First-principles data

a-Ga₂O₃, O atom (bonded to 3 Ga; 3.73 Å from the defect) at interstitial H (charge +1; as a hydroxyl; nearest metals Ga at 2.3 Å, Ga at 2.4 Å, Ga at 2.4 Å, Ga at 2.8 Å and Ga at 3.0 Å) by LAK on r²SCAN geometries (remark: such values missed their lab check; a learned potential made the glass) → quadrupole coupling C_Q of ¹⁷O 3.85 MHz
Ru(CH₂CHCHCH) on Ru(0001) by optB88-vdW//rev-vdW-DF2 (remark: the same calculation in rev-vdW-DF2 missed its lab check) → formation energy (against Ru(s), CH4(g) and H2(g)) 4.17 eV
the second transition state in the aqueous cleavage of the Ge-O bond of Ge(OH)F2-OGe(OH)3 (a cluster model of GeO2) by H2O2 (keeping its O-O bond), 3 further explicit waters, etchant at 1 mol/L, associative path; at this point: Ge-O forms by ωB97M-V/SMD//B3LYP-D4 → Ge-O Wiberg bond order (bond to the leaving group) 0.70, intrinsic atomic orbital charge on the central Ge 1.81 e, intrinsic atomic orbital charge on the leaving O -0.93 e, Ge-O Wiberg bond order (forming bond) 0.11
hydrogen interstitial defect in amorphous In-Ga-Zn oxide of metal composition In:Ga:Zn = 1:2:1, charge -1, with H bonded to Ga at 1.56 Å, Zn at 2.21 Å, and 2.59 Å from the nearest O by r2SCAN (remark: a learned potential made the glass; this method's wavenumbers just missed their lab check) → highest harmonic wavenumber of H 1871 cm-1, Bader charge of H -0.41 e
unsupported 3-cation-layer (111) slab cleaved from ferroelectric o-HfO₂ (Pca21), polar axis c, with 1 × (OH⁻ added on the positive face and H⁺ added on the negative face) per 45 Å² cell by r²SCAN+rVV10 (remark: not checked against measurements; sensitive to the arrangement of H; the k-mesh can miss a band edge) → ionisation energy (polarization's positive face) 6.50 eV, ionisation energy (polarization's negative face) 6.12 eV, electron affinity (polarization's positive face) 2.09 eV, electron affinity (polarization's negative face) 1.70 eV, theoretical band gap (counting any surface states) 4.4 eV
orthorhombic NbNiAs (Pnma), r2SCAN structure, axes b < a < c by LAK → mean Fermi velocity 4.39 ×10⁵ m/s
a-InGaZnO₄, 13 O atoms (those within 4 Å of the defect) at interstitial H (charge -1; as H on metal; nearest metals Ga at 1.6 Å, Zn at 1.8 Å, Zn at 2.9 Å, Ga at 3.1 Å and Zn at 3.5 Å) by r2SCAN (remark: not checked against measurements; a learned potential made the glass; usually not the lowest form at this charge; includes a lasting rearrangement of the glass; without the cell's charged background, about 0.2 eV higher per unit of positive charge) → mean initial-state O 1s binding-energy shift (relative to the same atoms without the defect) -0.07 eV
the Σ53 (720)[001] symmetric tilt grain boundary in diamond-cubic Si by HSE06 (remark: not checked against measurements) → grain boundary energy 0.613 J/m²
SiCl₄ adsorbed on bare C(100)-(2×1), symmetric-dimer reconstruction, coverage 0.99 per nm², reacted: split into SiCl3 (on C) and Cl (on C), 1 Si-Cl bond opened by ωB97M-V//r²SCAN+rVV10 (remark: the same calculation in r2SCAN+rVV10 missed its lab check; other products may be lower) → reactive adsorption energy from the gas (negative if exothermic) -2.28 eV
Ti(NH3)CpCl3 adsorbed on N/Ti-terminated TiN(100) by rev-vdW-DF2 → net Bader charge on the adsorbate -0.76 e, work function change on adsorption (one adsorbate per 1.34 nm²) 0.10 eV, highest harmonic wavenumber of the adsorbate 3431 cm-1
C on Se's site beside a vacancy of Se across the layer in free-standing monolayer 2H-WSe2 by rev-vdW-DF2 (remark: not checked against measurements) → binding energy (positive if they attract) (between neutral defects) 1.10 eV
Rh, complex formed by a vacancy and substitutional rhenium, in the lowest form on its migration path by RPBE (remark: a rival form or path lies close; the same calculation in PBEsol missed its lab check) → relaxation volume -4.4 Å³
ethylene glycol adsorbed on α-cristobalite SiO2(101) with 4.9 single silanols per nm², coverage 0.61 per nm², intact by rev-vdW-DF2//r²SCAN+rVV10 (remark: the same calculation in r2SCAN+rVV10 missed its lab check) → adsorption energy (negative if bound) -1.00 eV
one oxygen atom incorporated on the rhodium sublattice of RhAl at 2.3 Å below the Al/Rh-terminated (110) face, O relaxes off the site by RPBE on rescaled rev-vdW-DF2 geometries (remark: the same calculation in rev-vdW-DF2 missed its lab check on pure metals; metastable, as the impurity lies over 1 eV lower away from the site; reference state: run without spin, though it may be magnetic) → segregation energy (from the like site 4.3 Å deep, negative if this site is favored) -0.46 eV
layered hexagonal AlN doped with 16.7 cat% Sc, held flat, clamped to the wurtzite phase's (0001) plane at -3% biaxial strain, one quasi-random Al40Sc8N48 cell by r²SCAN+rVV10 (remark: the same calculation in HSE06 missed its lab check) → theoretical band gap (counting any defect levels) 2.6 eV
gas-phase ion-pair formation e⁻ + IrCp(CO)(NCMe) → IrCp(NCMe)⁻ + CO⁺ + e⁻, NCMe: acetonitrile by PBE0-D3(BJ)//ωB97X-D3(BJ) (remark: not checked against measurements) → thermochemical threshold energy at 0 K 16.05 eV
dissociation of adsorbed CH₂CN into adsorbed CHCN and H on W(110) by rev-vdW-DF2 → C-H distance in the transition state (breaking bond) 1.43 Å, magnitude of the transition state's imaginary frequency (rigid slab) 1012 cm-1, net Bader charge on the adsorbate in the transition state -1.83 e, zero-point correction to the forward barrier -0.16 eV
the gas-phase dissociative ionization e⁻ + AsH(SiH3) → As(SiH3)⁺ (rearranged) + H + 2 e⁻ by ωB97M-V//ωB97X-D3(BJ) (remark: not checked against measurements) → thermochemical threshold energy at 0 K 11.14 eV
the gas-phase ion-pair formation e⁻ + SnMeCl2 → SnCl2⁻ + CH3⁺ + e⁻ by PBE0-D3(BJ)//ωB97X-D3(BJ) (remark: not checked against measurements) → thermochemical threshold energy at 0 K 9.37 eV
reaction CN* → C* + N* on Si-terminated Mo₃Si(110) by r²SCAN+rVV10//rev-vdW-DF2 (remark: not checked against measurements) → reaction energy (each species adsorbed separately) 0.48 eV
orthorhombic LaNiSi₂ (Cmcm), r2SCAN structure, axes c < a < b by r²SCAN + SOC → ballistic conductance per area (across the (111) plane) 0.529 ×10¹⁵ S/m²
an antiparallel bilayer of MoS2 in AbA CbC stacking, sites lettered from the bottom, anions in capitals by LDA (remark: not checked against measurements) → valence band maximum relative to the vacuum above -5.692 eV, conduction band minimum relative to the vacuum above -4.411 eV
reaction Al(N(CH3)2)2(MeCp)* → Al(N(CH3)2)(MeCp)* + N(CH3)2* on Al/Sc-terminated Al3Sc(111) by optB88-vdW//rev-vdW-DF2 (remark: the same calculation in rev-vdW-DF2 missed its lab check) → activation barrier from the adsorbed reactant 0.63 eV, energy of the transition state relative to the gas-phase reactant -1.67 eV
isolated Ca⁰–Hg⁰ atom pair, lowest electronic state found, positive if the Hg end is positive by scalar-relativistic r²SCAN → dipole moment (0.3 Å apart) 2.84 D, dipole moment (0.35 Å apart) 2.74 D, dipole moment (0.4 Å apart) 1.34 D, dipole moment (0.45 Å apart) -1.81 D, dipole moment (0.5 Å apart) -1.95 D, dipole moment (0.6 Å apart) -4.21 D